At the r2SCAN+rVV10 level, the band of the C-H stretch of CH bonded to two C and Hf (5 modes per cell) at the reacting site after the step O-Hf(C5H5)(NMe2)(OH)* + H2O → O-Hf(C5H5)(OH)2* + HNMe2 (earlier: HfCp(NMe2)3 binds at O-H and loses NMe2 as HNMe2, then H2O replaces the grafted group's NMe2 with OH, releasing HNMe2) on hydroxylated α-cristobalite SiO2(101) (single silanols, 4.9 OH/nm²) (1.6 nm² surface cell) (remark: not checked against measurements; the product may have lower forms) shows an absolute IR intensity A per cell (E-field perpendicular to the surface) of 0.3 km/mol.
At the r2SCAN-D4//ωB97X-D3(BJ) level, the gas-phase dissociative electron attachment e⁻ + Ru(CO)2(tBu-dad) → Ru(CO)2 + tBu-dad⁻ (tBu-dad: 1,4-di-tert-butyl-1,4-diazabutadiene) (remark: not checked against measurements; a ground state's spin is unsure) shows a thermochemical onset at 0 K of 2.61 eV.
According to RPBE, diffusion of the pair of substitutional S and a vacancy on Si sites along the coincidence interface of C54 TiSi2(001) with bcc Ta(110) (matched at 6:15 surface cells, rotated by 10.7°, Ta strained by 1.6% and 0.2%, with a the shortest axis and c the longest) (remark: the same calculation in r2SCAN missed its lab check; an idealized interface) has an energy barrier to migration along [110] of 2.55 eV, an in-plane diffusion barrier normal to [110] of 2.55 eV, a lowest-direction migration energy relative to bulk of 1.67 eV and a migration barrier in the easiest direction minus the bulk's, plus the segregation energy of -0.28 eV.
According to optB88-vdW//rev-vdW-DF2, the reaction Sc(Me-amd)3* → Sc(CH3NC(CH3)NCH2)(Me-amd)2* + H* on Al/Sc-terminated Al3Sc(111) precovered with 10.3 Sc per nm² (2.03 nm² cell, Me-amd: N,N'-dimethylacetamidinate) (remark: the same calculation in rev-vdW-DF2 missed its lab check on clean surfaces' barriers; the barrier may be too high, as the path starts above the reactants' lowest state; the surface itself rearranges) has an apparent activation barrier, referenced to the gas-phase reactant of -6.63 eV.
At the HSE06 at r2SCAN's lattice level, N on the O site complexed with a missing Sc atom in C-type scandium oxide (charge +1, C1 symmetry, local vibrational mode: the 2nd highest of 2, an asymmetric O-N-O stretch) (remark: its lab check passed, but had no case like this) shows a harmonic vibrational wavenumber of 960 1/cm.
At the PW6B95-D3(BJ)//ωB97X-D3(BJ) level, the gas-phase formation of W(CH3)3F3 and Al(CH3)2F from W(CH3)2F4 and Al(CH3)3 via ligand exchange (remark: not checked against measurements) shows a H(products) − H(reactants) at 298 K of -47.7 kJ mol⁻¹.
At the DFT-PBEsol level, boundary diffusion of Zr in fcc Rh along the Σ11 (113)[1-10] symmetric tilt boundary (remark: the same calculation in r2SCAN missed its lab check) shows an energy of Zr in the substitutional position above its ground-state configuration there of 0.00 eV and an E(Zr_Rh + V_Rh pair) − E(most stable Zr state there) of 0.91 eV.
At the DFT-PBEsol level, substitutional La at the Ta site in an amorphous Ta2O5 stack between TiN(001) electrodes with 5.2 extra O/nm² (N = 8.6×10¹³ cm⁻², 2.9 Å from the electrode's outermost plane at interface 1, site with 1 N and 6 O bonds) (remark: one site in one model; includes a wider rearrangement of the stack; another form of the defect shifts it differently; only its sign was checked against measurements) shows a ΔSBH for electrons (positive = increase in effective work function) of 0.01 eV.